transition-state theory on optB88-vdW//r2SCAN+rVV10 predicts that dicarbonyl(methylcyclopentadienyl)(nitrosyl)molybdenum adsorbed on a full inhibitor layer of acetylacetone (enol) (bound by Hacac → C5H7O2* + ½ H2; 3.3 per nm²), less one molecule per cell, on bare Mo(110) (1.54 nm² cell) (remark: not checked against measurements; with estimated vibrations) has an activation energy of non-dissociative desorption at 250 °C (Arrhenius) of 1.04 eV, a log10(k$_{des}$/s⁻¹) for molecular desorption at 150 °C of 9.0, a log10(k$_{des}$/s⁻¹) for molecular desorption at 250 °C of 11.3 and a log10(k$_{des}$/s⁻¹) for molecular desorption at 350 °C of 12.9. ωB97M-V//r2SCAN+rVV10 predicts that dicobalt hexacarbonyl tert-butylacetylene adsorbed on bare monoclinic HfO2(-111) (coverage 0.76 per nm², reacted: 3 of its O on 1 Hf, 1 of its Co on 1 O, rearranged, and in the adsorbate 1 Co-C bond opened and 1 C-C and 2 Co-C bonds formed) (remark: not checked against measurements; other products may be lower) has a ΔE$_{ads}$, reactive, from the gas phase (exothermic < 0) of -2.35 eV. r2SCAN+rVV10 gives the reaction PH3(g) + Cl* → PH2* + HCl(g) (exchange with a surface group; the two bonds swap partners) at a surface Ge atom next to Si on (2×1) phase of Cl-covered Si(001) (2.36 nm² surface cell) (remark: not checked against measurements; includes a rearrangement after desorption) an E$_{des}$ of the gaseous product of -0.24 eV. transition-state theory on r2SCAN+rVV10 gives the reaction [C2H5O]* + RuCp2 → C5H5* + [C2H5O]Ru(C5H5) (RuCp2 = bis(cyclopentadienyl)ruthenium) at a full inhibitor layer of ethanol (bound by EtOH → C2H5O* + ½ H2; 6.7 per nm²), less one molecule per cell, on bare TiN(100) (1.78 nm² cell, gas at 10 Pa) (remark: not checked against measurements; a lower path may exist; from a constrained structure, not a true saddle; its electronic state is in doubt; the final products' energy is unknown; with estimated vibrations) a log10(net TOF / s⁻¹) at 150 °C, without competing reactions of -47.2, a log10(net TOF / s⁻¹) at 250 °C, without competing reactions of -38.1 and a log10(net TOF / s⁻¹) at 350 °C, without competing reactions of -31.9. r2SCAN + T-matrix and Boltzmann transport predicts that hydrogen in an interstitial position in wurtzite beryllium monoxide (1E20 defects/cc, defect charge -1, free-carrier scattering off) (remark: this method missed its lab check on dopants that give free carriers; the defect's scattering is probably a little low) has a κ$_{lat}$ perpendicular to c at room temperature of 188 W/m·K and a lattice thermal conductivity along the c axis at room temperature of 196 W/m·K. non-spin-polarized r2SCAN+rVV10//rev-vdW-DF2 in VASP gives the H-transfer step from adsorbed CHC(C)OH to the Cu(111) surface, CHC(C)OH* → CHC(C)O* + H* (remark: the same calculation in rev-vdW-DF2 missed its lab check; these minima needn't be the lowest) a forward activation energy from the local minimum immediately preceding the transition state of 1.782 eV and a reverse activation energy relative to the adjacent product-side local minimum of 0.952 eV. HSE06 + transition-state theory with a kT/h prefactor gives O vacancy in the vicinity of the a-InGaZn$_{4}$O$_{7}$/a-Al$_{2}$O$_{3}$ interface (2.1 Å into the amorphous Al2O3 from interface 2, total charge +1, reaction: H in the O vacancy → the vacancy + H on a nearby anion) (remark: one path at one site in one model; the reactants have a lower arrangement; not checked against measurements) a log10 of the zero-point-energy-corrected forward reaction frequency in Hz (s⁻¹) at 125 °C of -1.6 and a log10 of the zero-point-energy-corrected forward reaction frequency in Hz (s⁻¹) at 400 °C of 4.5. HSE06 gives a Si dangling bond (backed by two Si and one O) with P in place of the Si near the interface of HfO2 on Si(001) (depth 0.5 Å in the Si, upper (001) face against HfO$_{2}$, interface 1) (remark: one site in one model; a metastable level; this method missed its lab check) an energy of the -1/-2 charge transition level above the valence-band maximum of silicon of 0.78 eV. ωB97M-V/C-PCM//B3LYP-D4 with no outer waters and a literature proton hydration energy gives [Co(C$_{2}$H$_{3}$N$_{3}$)(H$_{2}$O)$_{5}$]2+ = [Co(C$_{2}$H$_{2}$N$_{3}$)(H$_{2}$O)$_{5}$]+ + H+ (aqueous) (ligand, in any protonation state: 1,2,4-triazole) (remark: the same calculation in ωB97M-V/SMD missed its lab check) a pKa value at 25 °C of 3.7. PBEsol ΔSCF on r2SCAN+rVV10 geometries predicts that an O atom (in ClMoO2; bonded to Mo, and to In of the surface; one of 2 alike) of the adsorbed product of the step O-H* + MoO2Cl2 → O-MoO2Cl* + HCl on bixbyite-phase In$_{2}$O$_{3}$(111) after hydroxylation, with 3.4 OH/nm² in bridging positions (0.56 nm⁻² coverage) (remark: its lab check passed, but had no case like this; the product may have lower forms; less sure, as electrons probably drifted into a level that the hole pulls down) has an O 1s BE (vs. E$_{vac}$ of the adsorbate-free surface, one-point calibration to experiment) of 535.91 eV and an O 1s core-level shift with respect to the substrate line of 1.85 eV. RPBE//r2SCAN+rVV10 gives the etch step *RuO + *Cl → RuOCl(g) (the Ru is an adatom, and takes Cl from the terrace) on Cl-covered Ru(0001) (1.0 Cl atoms per nm² on the terrace) (1.01 nm² surface cell) (remark: not checked against measurements) an E$_{rxn}$ to the adsorbed product state of -0.08 eV. r2SCAN predicts that In-Nb-O in the amorphous phase, cation composition In:Nb = 5:1 (remark: a learned potential made the glass; not checked against measurements) has a share of linked metal-oxygen polyhedra that share a corner of 70 %, a share of linked metal-oxygen polyhedra that share an edge of 29 % and a share of linked metal-oxygen polyhedra that share a face of 1 %. harmonic transition-state theory on rev-vdW-DF2 predicts that the reaction SiHF3* → SiF3* + H* on Si/Ti-terminated Ti5Si3(0001) (remark: this method missed its lab check on barriers; the program warned about an electronic state; the barrier may be too low, as DFT didn't follow the whole path; it probably has a faster way to split) has a log10(k$_{f}$/s⁻¹) at 200 °C of 10.5, a log10(k$_{f}$/s⁻¹) at 300 °C of 11.0, a log10(k$_{f}$/s⁻¹) at 400 °C of 11.4, a log₁₀(k_−1/s⁻¹), reverse step, per site with θ = 1 for each reacting adsorbate, T = 300 °C of 1.3 and a log10 of the fraction of gas-phase collisions with the surface that lead to reaction at 300 °C of 0.0. LAK on r2SCAN geometries gives a Ga atom (bonded to 4 O; 3.94 Å from the defect) at interstitial H (charge -1; as H on metal; nearest metals Ga at 1.8 Å, In at 2.0 Å, Zn at 2.5 Å, In at 3.1 Å and Ga at 3.2 Å) in amorphous mixed oxide of indium, gallium and zinc in the atomic proportions 2:1:1 (remark: such values missed their lab check; a learned potential made the glass; usually not the lowest form at this charge) a ⁷¹Ga quadrupole coupling C_Q (eQV_zz/h) of -15.6 MHz. HSE06 (relaxed in HSE06) gives interstitial O$_{2}$ in an amorphous In–Ga–Zn oxide with atomic ratio In:Ga:Zn = 3:1:2 (at the edge of a void, settling at charge 0 as a triplet O$_{2}$ molecule attached by a 2.45 Å O–Zn bond, the remaining O having zero metal coordination) (remark: a learned potential made the glass; not checked against measurements, and a related check on crystals missed; one site in one model; includes a lasting rearrangement of the glass) an effective correlation energy U of -0.04 eV. HISS gives interstitial O near the interface of amorphous SiO2 on amorphous InGaZnO4 (1.1 Å into the amorphous InGaZnO4 from interface 2, bonded to 3 In at charge +2, bonded to 1 Ga + 2 Zn at charge -2, Fermi level at the VBM of amorphous InGaZnO4, against O2 molecules) (remark: one site in one model; the defect moves or rebonds away from this site; not checked against measurements) a ΔE$_{f}$, charge state +1 of -0.88 eV and a ΔE$_{f}$, charge state 0 of 0.77 eV. ωB97M-V//ωB97X-D3(BJ) gives the gas-phase dissociation RhI(CO)2⁻ → Rh(CO)2 + I⁻ (remark: not checked against measurements) an energy of dissociation at 0 K of 1.97 eV. PBEsol ΔSCF on r2SCAN+rVV10 geometries gives an Al atom (in C2H6Al; bonded to 2 C, and to 3 Rh of the surface) of reacted AlHMe2 (split into C2H6Al (on Rh) and H (on Rh)) on bare Rh(111) (coverage 1.01 per nm²) (remark: not checked against measurements; other products may be lower) a core-level Al 2p3/2 binding-energy shift (relative to Al bonded to H and 2 C in gaseous AlHMe2, after adding the adsorbate-free surface's work function) of -2.07 eV. r2SCAN predicts that an O atom (bonded to 4 Ga; 3.06 Å from the defect) at an O vacancy (charge 0; the missing O was bonded to 3 Ga; nearest metals Ga at 1.5 Å, Ga at 1.6 Å, Ga at 2.5 Å, Ga at 3.3 Å and Ga at 3.3 Å) in amorphous Ga2O3 (remark: not checked against measurements; a learned potential made the glass; with the core hole its sign may differ) has an O 1s binding energy shift in the initial-state approximation, relative to the O mean in the pristine film of 0.20 eV and an initial-state contribution to the O 1s binding energy shift, referenced to the same atom with no defect present of -0.21 eV. r2SCAN gives Hf$_{0.5}$Zr$_{0.5}$O$_{2}$ in the tetragonal P42/nmc structure with Ga replacing 6.25% of the cations, charge-balanced by vacancies on 1.56% of the O sites (-2% biaxial strain relative to the polar phase's (001) plane, lowest-energy orientation for this phase, one Hf$_{15}$Zr$_{15}$Ga$_{2}$O$_{63}$ SQS cell) (remark: the same calculation in r2SCAN+rVV10 missed its lab check; the tetragonal cell is distorted, and is tetragonal only on average) a mean static dielectric constant at fixed strain of 34.4, a static ε$_{33}$^S/ε$_{0}$ (axis 3 along both the film normal and the fourfold axis) of 19.0, a minimum principal static dielectric constant (clamped, constant strain) of 19.0, an ε$_{2}$^S (static, ε$_{1}$^S ≤ ε$_{2}$^S ≤ ε$_{3}$^S, principal values) of 35.2 and a largest principal low-frequency dielectric constant, clamped (fixed strain) of 48.9. PBEsol predicts that wurtzite AlN with Zn on 16.7% of the cation sites and Si on 16.7% of the cation sites ((0001) film at +3% biaxial strain, one quasi-random Al32Zn8Si8N48 cell, single domain) (remark: not checked against measurements) has a piezoelectric stress coefficient e$_{33}$ of 1.86 C/m², a piezoelectric stress coefficient e$_{31}$ of -0.35 C/m², a piezoelectric stress coefficient e$_{15}$ of -0.15 C/m² and a clamped-film piezoelectric coefficient e$_{31}$,f of -1.00 C/m². r2SCAN predicts that an In atom (bonded to 5 O and 1 H; to 6 O without the defect; 2.30 Å from the defect) at an O vacancy holding one H (charge -1; as H on metal; the missing O was bonded to 1 In, 2 Ga and 1 Zn; nearest metals Ga at 1.9 Å, Ga at 2.2 Å, In at 2.3 Å, Ga at 2.9 Å and Zn at 3.0 Å) in a-InGaZnO$_{4}$ at a low density of 4.75 g/cm³ (remark: such values missed their lab check, which had only other elements; a learned potential made the glass; metals trap two of the electrons, and in HSE06 such forms are almost never as stable as charge +1) has a ¹¹⁵In quadrupolar coupling constant C_Q of -218 MHz and a η (EFG) of 0.81. HSE06 predicts that HfO$_{2}$:Sn (polar orthorhombic, Pca2_1) with Sn on 6.25% of cation sites and 3.12% of O sites vacant, the vacancies uncompensated (stress-free, one Hf$_{30}$Sn$_{2}$O$_{62}$ SQS, monodomain, 1 = long axis, 3 = polarization direction with fluorite as the nonpolar reference) (remark: not checked against measurements) has a piezoelectric strain constant d$_{33}$ of -1.2 pm/V, a piezoelectric strain constant d$_{31}$ of -4.9 pm/V, a piezoelectric strain constant d$_{32}$ of -2.3 pm/V, a piezoelectric strain constant d$_{15}$ of -5.2 pm/V, a piezoelectric strain constant d$_{24}$ of 5.2 pm/V and a film piezoelectric modulus d33,f under substrate clamping, along c of -3.07 pm/V. LAK on r2SCAN geometries gives an O atom (bonded to 1 In and 2 Ga; 3.67 Å from the defect) at an O vacancy holding one H (charge -1; as H on metal; the missing O was bonded to 3 In; nearest metals In at 1.6 Å, In at 2.1 Å, Ga at 3.1 Å, In at 3.5 Å and In at 3.6 Å) in In-Ga-O in the amorphous phase (In:Ga at. ratio 1:1) (remark: such values missed their lab check; a learned potential made the glass; it may ionize in a larger cell; metals trap two of the electrons, and in HSE06 such forms are almost never as stable as charge +1; the sign means little, as η is near 1) a C_Q(¹⁷O) of -4.00 MHz. rev-vdW-DF2 gives the reaction Al(CH3O)Cl2* → AlCl2* + CH3O* on Al-terminated Al3Ta(110) (remark: this method missed its lab check) a reaction barrier measured from the adsorbed reactant of 0.92 eV and an apparent activation barrier, referenced to the gas-phase reactant of -1.91 eV. ωB97M-V//ωB97X-D3(BJ) gives the gas-phase dissociation ZrCl2(OMe)2⁻ → ZrCl2(OMe)⁻ + OCH3 (remark: not checked against measurements) an energy of dissociation at 0 K of 4.41 eV. G0W0 from r2SCAN + r2SCAN+rVV10 relaxation energies predicts that substitutional yttrium on the molybdenum site in 3R-moly disulfide (remark: the carriers may be the host's own; less sure for a partly filled d or f shell; not converged with the cell's size; not checked against measurements) has a (1−/2−) charge transition level above the VBM of 0.80 eV. HSE06 at r2SCAN's lattice gives interstitial oxygen complexed with substitutional zirconium on the silicon site in α-quartz silicon(IV) oxide (P3$_{2}$21, No. 154) (charge -2, C1 symmetry, atom: the defect's O, with 1 Si and 1 Zr as neighbours) (remark: further local modes may be missing) an ω$_{E}$ (stiffest axis, all other atoms clamped) of 817 cm⁻¹. ωB97M-V/C-PCM//B3LYP-D4 predicts that acid hydrolysis of the Si–F bond in SiH$_{3}$-F by aqueous H$_{3}$O⁺ (3 additional explicit water molecules, 1 M etchant, associative mechanism) (remark: this method missed its lab check; probably too high, as the hydronium must stay beside the bond) has a Gibbs energy change ΔG for forming the prereaction complex from the separated reactants at 25 °C of 33.6 kJ/mol, a ΔG(INT) vs. separated reactants (adduct, 25 °C) of 56.1 kJ/mol, a ΔG$_{TS2}$ (Si-F breaking + H transfer, T = 25 °C, relative to the free reactants) of 73.6 kJ/mol and a ΔG$_{PC}$ relative to isolated reactants (T = 25 °C) of 68.2 kJ/mol. r2SCAN+rVV10 predicts that MoCl5 adsorbed on a full inhibitor layer of butanethiol (bound by BuSH + OH* → C4H9S* + H2O; 4.1 per nm²), less one molecule per cell, on amorphous WO$_{3}$ with 4.1 × 10¹⁴ OH/cm² (model of W native oxide) (1.46 nm² supercell) (remark: not checked against measurements; includes a rearrangement of the surface; one patch of a glass that a learned potential made) has a molecular adsorption energy (negative if bound) of -1.34 eV. ωB97M-V//PBE0-D3(BJ) predicts that the gas-phase reaction Al(CH3)I2 → AlI + CH3I (remark: this method missed its lab check on main-group barriers; the program warned about an electronic state) has an activation enthalpy of an individual reaction step at 298 K of 386.4 kJ/mol. rev-vdW-DF2 predicts that one As dopant at a first-layer Ir lattice site of the Ir(100) slab (As moves off-site on relaxation) (remark: this method missed its lab check on pure metals; the real surface reconstructs, unlike this one) has a formation energy of substitutional As at the Ir site relative to AsH$_{3}$(g) − 3/2 H$_{2}$(g) and Ir(s) of -2.33 eV and a segregation energy relative to the equivalent site 3.8 Å below the surface (negative if this site is favored) of -3.08 eV.